Computed values

| Compound | Space group | Theory | Result |
|---|---|---|---|
| TlHgO | No. 12 | r2SCAN+rVV10 | compression modulus 28 GPa |
| La$_5$Sb$_3$Br | No. 193 | PBE | crystallographic density D$_x$ 6.87 g/cm3; energy relative to competing phases -38 meV per atom; cohesive energy E$_c$ 4.64 eV per atom; electronic density of states at the Fermi level N(E$_F$) 0.64 per eV per atom |
| Ba$_2$PtTe | No. 166 | r2SCAN+rVV10 | volume 37.2 A^3/atom |
| potassium tricyanomethanide (KC$_4$N$_3$) | No. 187 | r2SCAN | ΔH$_f$ 0.03 eV per atom |